Simulation summary

| compound | system | method | remark | thermochemical threshold energy at 0 K [eV] |
|---|---|---|---|---|
| dissociative electron capture by gaseous C2F3Br to give CFBrCF + F⁻ | parent molecule: bromotrifluoroethylene | PBE0-D3(BJ)//ωB97X-D3(BJ) | not checked against measurements | 2.09 |
| gas-phase dissociative electron attachment e⁻ + Rh(acac)(C2H4)2 → Rh(C2H4)2 + acac⁻ | acac: acetylacetonato | B2GP-PLYP-D3(BJ)//ωB97X-D3(BJ) | not checked against measurements | 1.15 |
| dissociative electron ionisation of an isolated NbCl5(CO) molecule into NbCl4(CO)⁺, atomic chlorine and 2 outgoing electrons | - | B2GP-PLYP-D3(BJ)//ωB97X-D3(BJ) | not checked against measurements | 10.58 |
| gas-phase ion-pair formation e⁻ + BHEt2 → BEt2⁺ + H⁻ + e⁻ | - | PBE0-D3(BJ)//ωB97X-D3(BJ) | not checked against measurements | 9.55 |
| gas-phase ion-pair formation e⁻ + HfCp(NMe2)2 → HfCp(NMe2)⁺ (rearranged) + NMe2⁻ + e⁻ | - | B2GP-PLYP-D3(BJ)//ωB97X-D3(BJ) | not checked against measurements | 8.98 |
| the gas-phase dissociative electron attachment e⁻ + NiFCl → NiCl + F⁻ | - | PBE0-D3(BJ)//ωB97X-D3(BJ) | not checked against measurements | 1.46 |
| gas-phase dissociative ionization e⁻ + TiCpMe2 → TiCpMe + CH3⁺ + 2 e⁻ | - | r2SCAN-D4//ωB97X-D3(BJ) | not checked against measurements | 12.58 |
| the gas-phase ion-pair formation e⁻ + RhH2Cl → RhHCl⁺ (rearranged) + H⁻ + e⁻ | - | B2GP-PLYP-D3(BJ)//ωB97X-D3(BJ) | not checked against measurements; a species has a lower, rearranged form | 10.17 |
| the gas-phase dissociative electron attachment e⁻ + TaClBr4 → TaBr4 + Cl⁻ | - | r2SCAN-D4//ωB97X-D3(BJ) | not checked against measurements | 0.10 |
| gas-phase ion-pair formation e⁻ + Mg(iPr-amd) → Mg⁺ + iPr-amd⁻ + e⁻ | iPr-amd: N,N'-diisopropylacetamidinato | r2SCAN-D4//ωB97X-D3(BJ) | not checked against measurements | 8.23 |
| gas-phase dissociative ionization e⁻ + c-C3F6 → C3F5⁺ (SMILES F[C]1C(F)(F)C1(F)F) (rearranged) + F + 2 e⁻ | parent molecule: hexafluorocyclopropane | B2GP-PLYP-D3(BJ)//ωB97X-D3(BJ) | this method's mean absolute error is over its lab check's limit | 11.39 |
| gas-phase ion-pair formation e⁻ + SiH3(SMe) → SiH3⁺ + SMe⁻ + e⁻ | - | CCSD(T)//ωB97X-D3(BJ) | not checked against measurements | 9.85 |
| gas-phase ion-pair formation e⁻ + AlCl(NMe3) → AlCl⁻ + NMe3⁺ + e⁻ | - | ωB97M-V//ωB97X-D3(BJ) | not checked against measurements | 8.31 |
| gas-phase dissociative ionization e⁻ + ScH(vinyl)2 → Sc(vinyl)2 + H⁺ + 2 e⁻ | - | CCSD(T)//ωB97X-D3(BJ) | not checked against measurements | 16.91 |
| gas-phase dissociative electron attachment e⁻ + MoO(Me-amd) → MoO⁻ + Me-amd | Me-amd: N,N'-dimethylacetamidinato | CCSD(T)//ωB97X-D3(BJ) | not checked against measurements; some of this molecule's thresholds have a large triples correction; a ground state's spin is unsure | 3.46 |
| dissociative electron capture by gaseous C2H3F to give C2H3 + F⁻ | parent molecule: fluoroethylene | B2GP-PLYP-D3(BJ)//ωB97X-D3(BJ) | not checked against measurements | 1.90 |